Simulation summary

crystal; case; functional; calculated band gap [eV]
cubic Br₃CsPb; uniaxial strain ∥ [111]: -1.6%; PBE0; 2.93